First-principles data

Calculations on Ni5RuAl6 (space group Cmmm) with PET-OMat-S (machine-learned potential) yield a shear modulus (Hill average) of 58.42 GPa, a Young's modulus (Hill average) of 156.7 GPa, a Poisson's ratio (Hill average) of 0.341, a longitudinal speed of sound in a polycrystal of 6.220 km/s, a transverse speed of sound in a polycrystal of 3.056 km/s and an elastic Debye temperature of 442.5 K.
Calculations on the barium calcium molybdenum oxide BaCaMo2O8 (space group I-4, #82) with SevenNet-l3i5 (machine-learned potential) yield a shear modulus (Hill average) of 21.48 GPa, a Young's modulus (Hill average) of 57.73 GPa, an elastic constant C11 of 99.34 GPa, an elastic constant C12 of 48.95 GPa, an elastic constant C13 of 44.10 GPa and an elastic constant C33 of 83.53 GPa.
Calculations on Al2CS (space group P-4m2, #115) with PET-OMat-S (machine-learned potential) yield a shear modulus (Hill average) of 67.00 GPa, a Young's modulus (Hill average) of 167.5 GPa, an elastic constant C11 of 239.9 GPa, an elastic constant C12 of 20.93 GPa, an elastic constant C13 of 75.02 GPa and an elastic constant C33 of 183.0 GPa.
With PET-OMat-S (machine-learned potential), we obtain for the molybdenum platinum silicide MoPt3Si5 (space group P3m1, #156) a shear modulus (Hill average) of 24.11 GPa, a Young's modulus (Hill average) of 68.69 GPa, an elastic constant C11 of 181.3 GPa, an elastic constant C12 of 133.1 GPa, an elastic constant C13 of 128.0 GPa and an elastic constant C33 of 225.6 GPa.
With SevenNet-0 (machine-learned potential), we obtain for the Y-Co-Pd compound Y3Co7Pd2 (space group R-3m, #166) a shear modulus (Hill average) of 37.79 GPa, a Young's modulus (Hill average) of 102.3 GPa, an elastic constant C11 of 175.0 GPa, an elastic constant C12 of 99.19 GPa, an elastic constant C13 of 80.43 GPa and an elastic constant C33 of 182.7 GPa.
With PET-MAD-S 1.6+D3(BJ) (machine-learned potential), we obtain for the magnesium zinc mercury sulfide MgZn2HgS4 (space group I-4, #82) a shear modulus (Hill average) of 23.61 GPa, a Young's modulus (Hill average) of 63.48 GPa, an elastic constant C11 of 88.23 GPa, an elastic constant C12 of 59.00 GPa, an elastic constant C13 of 58.71 GPa and an elastic constant C33 of 82.08 GPa.
With MACE-MPA-0 (machine-learned potential), we obtain for the hafnium aluminum carbide Hf5Al2C3 (space group R-3m, #166) a shear modulus (Hill average) of 107.8 GPa, a Young's modulus (Hill average) of 265.0 GPa, an elastic constant C11 of 314.6 GPa, an elastic constant C12 of 89.82 GPa, an elastic constant C13 of 90.92 GPa and an elastic constant C33 of 296.7 GPa.
Calculations on ordered TaMo0.75W0.25 (space group P4/mmm, #123) with PET-OMAD-S (machine-learned potential) yield a shear modulus (Hill average) of 54.93 GPa, a Young's modulus (Hill average) of 152.1 GPa, an elastic constant C11 of 314.1 GPa, an elastic constant C12 of 172.0 GPa, an elastic constant C13 of 171.9 GPa and an elastic constant C33 of 314.3 GPa.
With MACE-MPA-0 (machine-learned potential), we obtain for the Fe-Ni-Sn compound Fe2Ni9Sn (space group P4/mmm, #123) a shear modulus (Hill average) of 90.27 GPa, a Young's modulus (Hill average) of 234.4 GPa, an elastic constant C11 of 277.5 GPa, an elastic constant C12 of 152.8 GPa, an elastic constant C13 of 152.9 GPa and an elastic constant C33 of 269.2 GPa.
Calculations on mu-phase Ni6Ta7 with PET-OMat-S (machine-learned potential) yield a shear modulus (Hill average) of 88.53 GPa, a Young's modulus (Hill average) of 231.7 GPa, an elastic constant C11 of 327.5 GPa, an elastic constant C12 of 141.7 GPa, an elastic constant C13 of 133.5 GPa and an elastic constant C33 of 340.6 GPa.
Calculations on O8Se2SrTl2 (space group R-3m, #166) with SevenNet-0 (machine-learned potential) yield a shear modulus (Hill average) of 3.16 GPa, a Young's modulus (Hill average) of 8.80 GPa, an elastic constant C11 of 29.86 GPa, an elastic constant C12 of 26.66 GPa, an elastic constant C13 of 4.89 GPa and an elastic constant C33 of 13.15 GPa.
With PET-OMAD-S (machine-learned potential), we obtain for the Li-V-Os-Sn compound LiVOsSn (space group F-43m, #216) (on the lattice of LiNbOsSn) a shear modulus (Hill average) of 26.33 GPa, a Young's modulus (Hill average) of 73.68 GPa, an elastic constant C11 of 161.3 GPa, an elastic constant C12 of 102.5 GPa, an elastic constant C44 of 24.47 GPa and a Poisson's ratio (Hill average) of 0.399.